Calculated properties

At the rev-vdW-DF2 level, Mg$_{17}$La$_2$ (space group R$\bar{3}$m, #166) shows a density of states within about 0.4 eV of the Fermi level of 0.413 states/eV per atom.

According to PBE+D3, PbCsBr$_2$I (space group P4/mmm, #123) (+0.8% (100) biaxial strain) has an energy relative to the unstrained cell of 0.920 meV/atom and a mean in-plane stress, positive in tension of 0.396 GPa.

According to PBE, NiCo$_2$Si$_6$ (space group I4/mmm, #139) has a volume of 13.0 Å³/atom.

At the PET-MAD-S 1.6 (machine-learned potential) level, CaPbAl4Se8 (space group P422) shows an elastic constant C44 of 21.68 GPa, a Poisson's ratio (Hill average) of 0.268, a longitudinal speed of sound in a polycrystal of 3.778 km/s, a transverse speed of sound in a polycrystal of 2.128 km/s and an elastic Debye temperature of 238.2 K.